First-principles data

[WC] ordered Sr0.5Ca0.5O (P4/mmm) (remark: doubtful: it includes the strain energy of another functional's geometry): SrO–CaO mixing energy (Fm-3m endmembers as reference) = 50.19 meV atom⁻¹